First-principles data

With ωB97M-V/SMD//B3LYP-D4 with no outer waters, we obtain for aqueous C2H7NO (singlet, protonated at alcohol O; ligand, in any protonation state: ethanolamine) an ε_HOMO of -9.259 eV, a LUMO eigenvalue (state may have diffuse character) of 1.244 eV, a continuum-model energy of solvation of -39.8 kJ/mol and a magnitude of the dipole moment of 1.69 D.
Calculations on [Pt(NH3)4]²⁺ in aqueous solution (singlet, square-planar structure) with ωB97M-V/SMD//B3LYP-D4 with no outer waters yield an ε_HOMO of -9.701 eV, a LUMO eigenvalue (state may have diffuse character) of 0.690 eV, a continuum-model energy of solvation of -861.5 kJ/mol and a dipole moment μ about the centre of mass of 0.26 D.
With ωB97M-V/SMD//B3LYP-D4 with no outer waters, we obtain for the aqueous [Hf(C2O4)(OH)2(H2O)3] complex (pentagonal bipyramidal, singlet, ligand bound by 2 carboxyl O; ligand, in any protonation state: oxalate) an ε_HOMO of -9.993 eV, a LUMO eigenvalue (state may have diffuse character) of 0.581 eV, a continuum-model energy of solvation of -294.0 kJ/mol and a magnitude of the dipole moment of 24.09 D.
Calculations on the [NbOCl(OH)3(H2O)]⁻ anion in water (distorted octahedral, S = 0) with ωB97M-V/SMD//B3LYP-D4 with no outer waters yield an ε_HOMO of -9.646 eV, a LUMO eigenvalue (state may have diffuse character) of 0.699 eV, a continuum-model energy of solvation of -296.6 kJ/mol and a dipole moment μ about the centre of mass of 7.41 D.
With ωB97M-V/SMD//B3LYP-D4 with no outer waters, we obtain for the aqueous species Zn(C7H6N2)(OH)(H2O)2⁺ (tetrahedral, singlet, ligand bound by 1 ring N, protonated at ring N; ligand, in any protonation state: benzimidazole) an ε_HOMO of -9.076 eV, a LUMO eigenvalue (state may have diffuse character) of 0.416 eV, a continuum-model energy of solvation of -334.2 kJ/mol and a dipole moment μ about the centre of mass of 14.12 D.
With ωB97M-V/SMD//B3LYP-D4 with no outer waters, we obtain for the [Co(C4H3O6)(H2O)3]⁻ anion in water (octahedral, quartet, ligand bound by 1 alcohol O, 1 alcohol OH and 1 carboxyl O, protonated at coordinated alcohol O; ligand, in any protonation state: L-tartrate) an ε_HOMO of -8.771 eV, a LUMO eigenvalue (state may have diffuse character) of 0.636 eV, a continuum-model energy of solvation of -483.4 kJ/mol and a dipole moment μ about the centre of mass of 25.90 D.
Calculations on the [B(C3H2O4)(OH)2]⁻ anion in water (tetrahedral, singlet, ligand bound by 2 carboxyl O; ligand, in any protonation state: malonate) with ωB97M-V/SMD//B3LYP-D4 with no outer waters yield an ε_HOMO of -10.155 eV, a LUMO eigenvalue (state may have diffuse character) of 0.773 eV, a continuum-model energy of solvation of -254.2 kJ/mol and a dipole moment μ about the centre of mass of 1.88 D.
Calculations on [Hg(NH3)5]²⁺ in aqueous solution (trigonal bipyramidal, S = 0) with ωB97M-V/SMD//B3LYP-D4 with no outer waters yield an ε_HOMO of -9.515 eV, a LUMO eigenvalue (state may have diffuse character) of 0.325 eV, a continuum-model energy of solvation of -763.7 kJ/mol and a dipole moment μ about the centre of mass of 0.04 D.
Calculations on the aqueous species AlCl2(H2O)4⁺ (oct., spin mult. 1) with ωB97M-V/SMD//B3LYP-D4 with no outer waters (remark: a structure keeps a stray imaginary mode) yield an ε_HOMO of -10.861 eV, a LUMO eigenvalue (state may have diffuse character) of 0.324 eV, a continuum-model energy of solvation of -336.6 kJ/mol and a dipole moment μ about the centre of mass of 3.99 D.
Calculations on the aqueous [Ge(C6H6O7)(OH)2(H2O)] complex (trigonal bipyramidal, singlet, ligand bound by 1 alcohol O and 1 carboxyl O, protonated at carboxyl O ×2; ligand, in any protonation state: citrate) with ωB97M-V/SMD//B3LYP-D4 with no outer waters yield an ε_HOMO of -10.330 eV, a LUMO eigenvalue (state may have diffuse character) of 0.498 eV, a continuum-model energy of solvation of -205.0 kJ/mol and a magnitude of the dipole moment of 11.26 D.
Calculations on the aqueous species Cu(C3H4N2)(OH)(H2O)3⁺ (square pyramidal, doublet, ligand bound by 1 ring N, protonated at ring N; ligand, in any protonation state: imidazole) with ωB97M-V/SMD//B3LYP-D4 with no outer waters yield an ε_HOMO of -9.358 eV, a LUMO eigenvalue (state may have diffuse character) of -0.244 eV, a continuum-model energy of solvation of -307.6 kJ/mol and a dipole moment μ about the centre of mass of 6.32 D.
With ωB97M-V/SMD//B3LYP-D4 with no outer waters, we obtain for aqueous H3P2O7⁻ (singlet, protonated at phosphoryl O ×3; ligand, in any protonation state: pyrophosphate) an ε_HOMO of -10.500 eV, a LUMO eigenvalue (state may have diffuse character) of 0.755 eV, a continuum-model energy of solvation of -325.2 kJ/mol and a dipole moment μ about the centre of mass of 11.35 D.
Calculations on the [MoO2(H2PO4)2(OH)(H2O)]⁻ anion in water (distorted octahedral, singlet, ligand bound by 2 phosphoryl O, protonated at phosphoryl O ×4; ligand, in any protonation state: phosphate) with ωB97M-V/SMD//B3LYP-D4 with no outer waters yield an ε_HOMO of -10.744 eV, a LUMO eigenvalue (state may have diffuse character) of -0.060 eV, a continuum-model energy of solvation of -341.7 kJ/mol and a dipole moment μ about the centre of mass of 19.94 D.
Calculations on the [SnCl2(OH)]⁻ anion in water (trigonal pyramidal, spin multiplicity 1) with ωB97M-V/SMD//B3LYP-D4 with no outer waters yield an ε_HOMO of -8.642 eV, a LUMO eigenvalue (state may have diffuse character) of 0.825 eV, a continuum-model energy of solvation of -218.7 kJ/mol and a dipole moment μ about the centre of mass of 4.88 D.
With ωB97M-V/SMD//B3LYP-D4 with no outer waters, we obtain for the aqueous [WO2(C3H3O4)(OH)(H2O)] complex (distorted octahedral, singlet, ligand bound by 2 carboxyl O, protonated at carboxyl O; ligand, in any protonation state: malonate) an ε_HOMO of -10.873 eV, a LUMO eigenvalue (state may have diffuse character) of 0.551 eV, a continuum-model energy of solvation of -172.4 kJ/mol and a magnitude of the dipole moment of 15.57 D.
With ωB97M-V/SMD//B3LYP-D4 with no outer waters, we obtain for the aqueous [CrO2Cl(OH)] complex (tetrahedral shape, 2S + 1 = 1) an ε_HOMO of -11.577 eV, a LUMO eigenvalue (state may have diffuse character) of -2.078 eV, a continuum-model energy of solvation of -31.9 kJ/mol and a magnitude of the dipole moment of 3.56 D.
Calculations on the aqueous species CrCl(H2O)4⁺ (square pyramidal, quintet) with ωB97M-V/SMD//B3LYP-D4 with no outer waters yield an ε_HOMO of -8.602 eV, a LUMO eigenvalue (state may have diffuse character) of 0.298 eV, a continuum-model energy of solvation of -365.4 kJ/mol and a dipole moment μ about the centre of mass of 12.69 D.
With ωB97M-V/SMD//B3LYP-D4 with no outer waters, we obtain for the aqueous species Co(C2HO4)(H2O)5⁺ (octahedral, quartet, ligand bound by 1 carboxyl O, protonated at carboxyl O; ligand, in any protonation state: oxalate) an ε_HOMO of -10.186 eV, a LUMO eigenvalue (state may have diffuse character) of 0.425 eV, a continuum-model energy of solvation of -437.1 kJ/mol and a dipole moment μ about the centre of mass of 24.72 D.
With ωB97M-V/SMD//B3LYP-D4 with no outer waters, we obtain for aqueous [VCl2(OH)(H2O)3]⁺ (octahedral, doublet) an ε_HOMO of -10.555 eV, a LUMO eigenvalue (state may have diffuse character) of -1.970 eV, a continuum-model energy of solvation of -329.7 kJ/mol and a dipole moment μ about the centre of mass of 4.68 D.
Calculations on aqueous [VO(H3SiO4)(OH)2] (tetrahedral, singlet, ligand bound by 1 O, protonated at O ×3; ligand, in any protonation state: silicate) with ωB97M-V/SMD//B3LYP-D4 with no outer waters yield an ε_HOMO of -11.484 eV, a LUMO eigenvalue (state may have diffuse character) of -0.313 eV, a continuum-model energy of solvation of -99.8 kJ/mol and a magnitude of the dipole moment of 2.35 D.
Calculations on [In(H2NSO3)(H2O)5]²⁺ in aqueous solution (octahedral, singlet, ligand bound by 1 amide N; ligand, in any protonation state: sulfamate) with ωB97M-V/SMD//B3LYP-D4 with no outer waters yield an ε_HOMO of -10.984 eV, a LUMO eigenvalue (state may have diffuse character) of -0.165 eV, a continuum-model energy of solvation of -1133.4 kJ/mol and a dipole moment μ about the centre of mass of 27.39 D.
Calculations on the [Si(C3H2O4)(OH)3]⁻ anion in water (trigonal bipyramidal, singlet, ligand bound by 2 carboxyl O; ligand, in any protonation state: malonate) with ωB97M-V/SMD//B3LYP-D4 with no outer waters yield an ε_HOMO of -10.212 eV, a LUMO eigenvalue (state may have diffuse character) of 0.779 eV, a continuum-model energy of solvation of -255.8 kJ/mol and a dipole moment μ about the centre of mass of 4.20 D.
Calculations on [TiF7]³⁻ in aqueous solution (pent. bipyramidal, mult. = 1) with ωB97M-V/SMD//B3LYP-D4 with no outer waters yield an ε_HOMO of -9.726 eV, a LUMO eigenvalue (state may have diffuse character) of 1.053 eV, a continuum-model energy of solvation of -1883.6 kJ/mol and a dipole moment μ about the centre of mass of 0.01 D.
Calculations on the [MoO3(C2H5O2)]⁻ anion in water (tetrahedral, singlet, ligand bound by 1 alcohol O, protonated at alcohol O; ligand, in any protonation state: ethylene glycol) with ωB97M-V/SMD//B3LYP-D4 with no outer waters yield an ε_HOMO of -10.064 eV, a LUMO eigenvalue (state may have diffuse character) of 0.926 eV, a continuum-model energy of solvation of -265.1 kJ/mol and a dipole moment μ about the centre of mass of 7.11 D.